Computed values

Calculations on the (110) orthorhombic Ba2PtH6 surface (space group Cmce) (film 5.4 angstroms in thickness) with r2SCAN meta-GGA yield an electron affinity χ of 1.4 eV.